With PBEsol+DMFT, we obtain for Sc2Co2MnRuGe4 in C222, #21 (remark: not the ground state) a largest lasting moment of a d shell in the paramagnet of 2.579 μB and a largest instantaneous moment of a d shell of 2.973 μB.